DFT results

Ge-alloyed polar Pca2₁ ZrO$_2$ with Ge on 6.25% of cation sites, biaxially strained (+2%) (001) film, single Zr$_{30}$Ge$_2$O$_{64}$ SQS, coherent polarization reversal through the tetragonal structure
functional: HSE06 on r²SCAN+rVV10 geometries
calculated band gap (at the transition state): 5.50 eV

4H-carborundum (P6$_3$mc, hexagonal), complex formed by Mg on the Si site and a C-site vacancy, 4H polytype, charge -1, spin 1/2, on the hexagonal site of C and the quasi-cubic site of Si, about Cs symmetry, nucleus: C with 4 Si at 1.88 to 1.91 Å, 1.88 Å from the atom with the most spin
functional: DD-PBE0 on HSE06 geometries
A$_{iso}$(¹³C): 16.9 MHz
¹³C anisotropic hyperfine parameter b (A∥ = a + 2b): 4.78 MHz
net unpaired spin inside the atomic Voronoi polyhedron: 0.050 electrons

As-doped 2H-MoSe$_2$ (P63/mmc) with 2.08% of Se sites substituted (6.7×10²⁰ cm⁻³), bulk layered structure, periodically repeated neutral impurities, r2SCAN+rVV10 lattice of the pure host, spin-orbit coupling not included
functional: r²SCAN on r²SCAN+rVV10 geometries
remark: not checked against measurements
energy of the conduction valley at 0.25 of the way from K to H relative to the band edge (undoped host): 0.179 eV
change on doping in the energy of the conduction valley at 0.25 of the way from K to H relative to the band edge: -0.006 eV
depth of the valence valley at K below the valence band edge (undoped host): 0.323 eV
change on doping in the depth of the valence valley at K below the valence band edge: -0.022 eV

Ba-doped monoclinic ZrO$_2$ (P21/c) with Ba on 9.38% of cation sites and charge-compensating vacancies on 4.69% of O sites, fully relaxed Zr$_{29}$Ba$_3$O$_{61}$ supercell, one special quasi-random structure
functional: DFT-LDA
ε$_r$^S (static, mean): 20.0
smallest eigenvalue of the static ε$_r$ tensor at zero strain change: 16.8
intermediate principal clamped static permittivity ε^S: 21.2
highest principal component of the static clamped-strain permittivity: 21.9

pristine (100) surface of TiN, reaction [C5H7O2]* + Mo(NtBu)2(NMe2)2 → NMe2* + [C5H7O2]Mo(NtBu)2(NMe2)* (Mo(NtBu)2(NMe2)2 = bis(tert-butylimido)bis(dimethylamido)molybdenum) at a full inhibitor layer of acetylacetone (enol) (bound by Hacac → C5H7O2* + ½ H2; 3.4 per nm²), less one molecule per cell,, 1.78 nm² surface unit cell
functional: r²SCAN+rVV10
remark: an unconfirmed saddle
transition-state Mo–O distance (reacting atoms): 2.12 Å
transition-state N–Ti distance (reacting atoms): 2.18 Å
transition-state Mo–N distance (reacting atoms): 2.87 Å

wurtzite Zn0.67Mg0.33O with Ti on 2.08% of the cation sites and compensating vacancies on 2.08% of the cation sites, stress-free, one quasi-random Zn30Mg16TiO48 cell
functional: DFT-LDA
remark: the same calculation in HSE06 missed its lab check
calculated band gap (counting any defect levels): 1.35 eV

alpha-gallium(III) nitride, complex formed by Sc on the Ga site and a N-site vacancy, total spin moment of 1 μB in the 0 charge state and 2 μB in the -1 charge state
functional: r2SCAN meta-GGA
remark: the spin is unsure; one charge would lose its carrier to a band; from an extrapolated curve; such barriers missed their lab check, and real ones can be far lower
ΔE$_b$ for hole capture, q = -1 (classical, from potential energy curves along the configuration coordinate): 1.81 eV

pair of neutral Ni and Ag atoms in vacuum, lowest-energy electronic solution found, vs. two non-interacting atoms
functional: scalar-relativistic LDA
remark: not checked against measurements
pair potential V(r) at r = 2.2 Å: -2.424 eV

germanium (Fd-3m, cubic), Sn_Ge at the (111) CTB, charge state 0
functional: r²SCAN (VASP)
remark: not checked against measurements
ΔE$_{seg}$ (site adjacent to the fault plane, nearest position, negative = segregation favored): -0.032 eV

gas-phase ion-pair formation e⁻ + InMeI → InMe⁺ + I⁻ + e⁻
functional: B2GP-PLYP-D3(BJ)//ωB97X-D3(BJ)
remark: not checked against measurements
0 K thermochemical threshold energy: 6.10 eV

tetragonal Hf$_{0.5}$Zr$_{0.5}$O$_2$ in P42/nmc with non-compensating O vacancies at 3.12% of the O sites, fully relaxed Hf$_{16}$Zr$_{16}$O$_{62}$ supercell, one special quasi-random structure
functional: r²SCAN+rVV10
remark: this method missed its lab check
energy above the polar orthorhombic phase (Pca2_1): 43.5 meV per formula unit

the reaction CH3CCHCCH* + O* → CH2CCHCCH* + OH* on Mo(321)
functional: r²SCAN+rVV10//rev-vdW-DF2
remark: not checked against measurements
reaction energy at infinite separation of the adsorbed species: 0.58 eV

Pt$_5$ZnAs (P4/mmm, tetragonal), r2SCAN-optimized geometry
functional: r²SCAN + Boltzmann transport with a constant mean free path
remark: this method missed its lab check
apparent charge-carrier density from the modulus of the mean Hall constant at 295 K: 1.31 ×10²² cm⁻³
Hall mobility per nanometre of carrier mean free path (T = 295 K): 3.21 cm² V⁻¹ s⁻¹

gas-phase reaction Ti(MeCp)Me3 → Ti(MeCp)Me2 + Me
functional: r²SCAN-D4//PBE0-D3(BJ)
BDE at 298 K: 237.1 kJ mol⁻¹

gold (Fm-3m, cubic), vacancy-mediated Au self-diffusion jump, jump distance 2.92 Å, fractional displacement (0, 0.5, 0.5)
functional: PBEsol + a wind-force scattering model
remark: the same calculation in r2SCAN missed its lab check
wind effective valence times resistivity, K, with the current parallel to the atomic jump (negative sign for a wind force along the electron flow): -67 uOhm cm

divanadium nitride (P-31m, trigonal), one H atom captured by the V monovacancy
functional: PBEsol on rescaled r²SCAN geometries
remark: not checked against measurements
log₁₀(N$_{vac}$/N$_{host}$) for a trapped H fraction of 0.5 at T = 100 °C: -3.1
log₁₀(N$_{vac}$/N$_{host}$) for a trapped H fraction of 0.5 at T = 400 °C: -2.1
log₁₀(N$_{vac}$/N$_{host}$) for a trapped H fraction of 0.5 at T = 800 °C: -1.6

gaseous RhF2(NH2)⁻, doublet, anion of: amidodifluororhodium
functional: ωB97X-D3(BJ)
zero-point vibrational energy (ZPVE): 0.780 eV
smallest harmonic wavenumber: 121 cm⁻¹
highest vibrational frequency in the harmonic approximation: 3540 cm⁻¹

fluorine-modified β-Si$_3$N$_4$(10-10), obtained from the clean surface by replacing 6.0 N/nm² with 3 F apiece, surface unit cell of 1.32 nm²
functional: HSE06//r²SCAN+rVV10
remark: a rebuilt layer, which a real surface needn't reach
vacuum-level shift ΔE$_{vac}$ from the unmodified surface, with the slab-interior potential as reference: 0.89 eV

single nickel atom adsorbed on a suspended GaSe monolayer
functional: dielectric-dependent range-separated hybrid r²SCAN
stable defect charge q (E$_F$ = midgap): 0.00 e
maximum stable charge state: 1 e
lower limit of the stable charge-state range: -1 e

amorphous In-Ga-Zn-O (In:Ga:Zn = 1:1:4), O atom (bonded to 2 In and 2 Zn; 3.08 Å from the defect) at interstitial H (charge -1; as H on metal; nearest metals Zn at 1.6 Å, Zn at 2.0 Å, Zn at 2.5 Å, Zn at 2.7 Å and Zn at 3.1 Å)
functional: r2SCAN meta-GGA
remark: not checked against measurements; a learned potential made the glass; usually not the lowest form at this charge; without the cell's charged background, about 0.2 eV higher per unit of positive charge; with the core hole its sign may differ
initial-state chemical shift of the O 1s binding energy from its mean in the defect-free film: 0.07 eV
initial-state O 1s core-level binding energy shift relative to the same atom in the defect-free structure: -0.03 eV

the gas-phase dissociative electron attachment e⁻ + RhOF → RhO + F⁻
functional: PBE0-D3(BJ)//ωB97X-D3(BJ)
remark: not checked against measurements
0 K thermochemical threshold energy: 0.78 eV

c-elemental silicon, Rh substitutional, charge 0, spin 1/2, about C3v symmetry, nucleus: Si with 4 Si at 2.35 to 2.36 Å, 3.79 Å from the atom with the most spin, mean of 3 alike
functional: r²SCAN on HSE06 geometries
remark: sensitive to the k-mesh
net unpaired spin inside the atomic Voronoi polyhedron: 0.028 electrons

rutile SnO2 (P42/mnm), Li on Sn's site, charge -3, no free-carrier scattering, 1e20 defects/cm³, 300 K, relaxation-time approximation
functional: r²SCAN + T-matrix and Boltzmann transport
remark: this method missed its lab check on dopants that give free carriers; the defect's scattering is probably a little low
vibrational frequency below which modes carry 50% of the phonon heat flux: 2.3 THz
MFP at the 50% point of the phonon thermal conductivity accumulation function: 79 nm

free-standing cubic (P-43m) HfO$_2$(111) slab with 5 cation layers, H$_2$O adsorbed on both faces, 2 per 44 Å² on each
functional: r²SCAN+rVV10
remark: not checked against measurements; the film left that phase as it relaxed, and what it became depends on the search
half the slab's total excess 2D stress along the 7.16 Å lattice vector (tensile positive): -2.35 N/m
excess in-plane normal force per unit width per face perpendicular to the 7.16 Å cell edge (positive in tension): 0.65 N/m
magnitude of the excess stress σ$_{xy}$ per face (x along the 7.16 Å cell edge): 0.78 N/m

bond scission of adsorbed CH$_2$CH$_2$I that gives C$_2$H$_4$* and I* on rhodium (111)
functional: harmonic transition-state theory on RPBE//rev-vdW-DF2
remark: no saddle, as the path falls straight to the products; a reactant or product has no intact minimum
base-10 logarithm of the per-site reverse rate constant in s⁻¹ at 300 °C and unit coverages: -0.3

polar orthorhombic (Pca21) HfO2 with Ce on 6.25% of the cation sites, (001) film at +2% biaxial strain, one quasi-random Hf30Ce2O64 cell, lowest unconstrained path found for polarization reversal in 32 formula units
functional: r²SCAN+rVV10
remark: not checked against measurements; the path passes a structure below both polar states; its saddle is one of uniform reversal
ΔE$_{sw}$ (switching barrier): 17.7 meV per formula unit

zinc-blende aluminium arsenide, Cu interstitial defect, growth conditions chosen to minimise the dopant's formation energy, Cu chemical potential 0 eV referenced to the element
functional: r²SCAN with HSE06 band edges
remark: a lower state may be missing; not checked against measurements
formation energy (charge +1, Fermi level at VBM): 0.28 eV
formation energy (charge 0, Fermi level at VBM): 2.31 eV
formation energy (charge -1, Fermi level at VBM): 4.36 eV
energy of defect formation with the Fermi level at the gap centre: 1.32 eV

gas-phase elimination of atomic oxygen from Rh(O)H⁺ yielding RhH⁺
functional: ωB97M-V//ωB97X-D3(BJ)
remark: not checked against measurements; unsure, as CCSD(T) disagrees
ΔE of dissociation at 0 K: 2.66 eV

amorphous Al2O3 with 7.2 OH per nm², surface O atom (bonded to 3 Al; accepting an H bond from O; 3.0 Å below the adsorbate-free surface's top heavy atom) beside intact adsorbed SiF4, coverage 0.90 per nm²
functional: HSE06 ΔSCF on r²SCAN+rVV10 geometries
remark: its lab check passed, but had no case like this; one small patch, and a learned potential made the glass; the surface is metastable, as it has a lower form; a bond of the surface opens
O 1s core-electron binding energy (CEBE) from the adsorbate-free substrate's vacuum level on a scale anchored to one measured line: 536.02 eV
O 1s BE shift from the substrate signal: 0.03 eV

Si nitride Si-N bond cleavage by F⁻ (SiH(OH)$_2$-NHSiH$_3$ cluster, water as solvent), extra explicit waters: 3, etchant: 1 M, mechanism: associative, path: alternative to the lowest found
functional: DLPNO-CCSD(T)/CBS//B3LYP-D4 plus ωB97M-V/SMD solvation
remark: this method missed its lab check; ωB97M-V's Si-N barriers are far below those from measured etch rates
free energy of activation ΔG$_{act}$ (25 °C, max. rise from reactants or any prior minimum): 71.5 kJ mol⁻¹

wurtzite aluminium nitride, Cr interstitial defect
functional: r²SCAN with HSE06 band edges
remark: a lower state may be missing; an unsure finite-size correction
ZPL energy for hole capture by the +1 charge state: 2.89 eV
Franck–Condon shift for hole capture at charge +1: 0.74 eV
mean phonon energy ħω for hole capture at q = +1: 88 meV
lower bound on the HR factor for hole capture at charge +1: 8.4
classical barrier for nonradiative hole capture in charge state +1: 1.56 eV
free-to-bound emission linewidth at room temperature (hole capture in charge state +1): 0.62 eV

reaction Ni(Me-amd)2* → Ni(Me-amd)* + Me-amd* on Ni-terminated δ-Ni2Si(100) (axes b < a < c) precovered with 6.4 CH3 per nm², 1.57 nm² cell, Me-amd: N,N'-dimethylacetamidinate
functional: rev-vdW-DF2
remark: the barrier may be too high, as the path starts above the reactants' lowest state; the saddle has no imaginary mode on a rigid slab; the surface itself rearranges; the layer rearranges into a higher form than its reference, and a lower one may exist; DFT didn't follow the whole path; the saddle is mainly another motion than the bond's breaking
Ni-N bond length in the transition state (breaking bond): 2.13 Å
net Bader charge of the adsorbate at the transition state: -0.52 e
ZPE(TS) − ZPE(reactant state): 0.02 eV